DFT results

When Al4 As1 P3 [#25] is calculated with PBEsol, the lowest Γ-point phonon frequency excluding acoustic modes (imaginary reported as negative) is 95.67 cm⁻¹, the mean high-frequency relative permittivity is 8.598 and the zero-frequency electronic refractive index (directional average) is 2.932.
We ran PBEsol on Bi1 Cs1 Li4 Rb1 Sb1 [#25] (under 4 GPa pressure) and found that its lowest Γ-point phonon frequency excluding acoustic modes (imaginary reported as negative) is 47.18 cm⁻¹.
When the Mo-Ir compound MoIr [#65] is calculated with r2SCAN, the lowest Γ-point phonon frequency excluding acoustic modes (imaginary reported as negative) is -106.3 cm⁻¹.
We ran HSE06 on Br4 Ca1 Cs2 I2 Sr1 [#139] (at the lattice parameters of Cs$_2$SrMnI$_2$Br$_4$) and found that its lowest Γ-point phonon frequency excluding acoustic modes (imaginary reported as negative) is -39.06 cm⁻¹.
When WAl5 [R32] (+1.2% uniaxial strain along [1-100]) is calculated with HISS, the lowest Γ-point phonon frequency excluding acoustic modes (imaginary reported as negative) is 161.5 cm⁻¹.
When Ti6IrBi [Pm-3] is calculated with PET-OMat-S (machine-learned potential), the lowest Γ-point phonon frequency excluding acoustic modes (imaginary reported as negative) is 97.49 cm⁻¹.
We ran r2SCAN on Bi1 Br5 I1 In1 Rb2 [#1] (at the lattice parameters of K$_2$InBiIBr$_5$) and found that its lowest Γ-point phonon frequency excluding acoustic modes (imaginary reported as negative) is 26.89 cm⁻¹, its mean high-frequency relative permittivity is 4.970 and its zero-frequency electronic refractive index (directional average) is 2.229.
When the yttrium nickel mercury germanide YNiHgGe$_2$ [#119] is calculated with HISS, the lowest Γ-point phonon frequency excluding acoustic modes (imaginary reported as negative) is 40.43 cm⁻¹.
When the thallium iridium telluride TlIrTe$_2$ [#164] is calculated with HSE06, the lowest Γ-point phonon frequency excluding acoustic modes (imaginary reported as negative) is 33.44 cm⁻¹.
When Ga1 In3 S1 Se3 [#160] (+1.5% shear, axes [1$\bar{1}$00] and [0001]) is calculated with r2SCAN+D3(BJ), the lowest Γ-point phonon frequency excluding acoustic modes (imaginary reported as negative) is 15.70 cm⁻¹.
When Rb2 Sb1 Te4 Y1 [#10] is calculated with r2SCAN, the lowest Γ-point phonon frequency excluding acoustic modes (imaginary reported as negative) is 40.08 cm⁻¹, the mean high-frequency relative permittivity is 8.046 and the zero-frequency electronic refractive index (directional average) is 2.837.
When the Mg-Sc-Ni compound MgScNi$_4$ [#216] is calculated with PBEsol, the lowest Γ-point phonon frequency excluding acoustic modes (imaginary reported as negative) is 132.1 cm⁻¹, the e-ph coupling constant is 0.153 and the 300 K electron mean free path is 9.360 nm.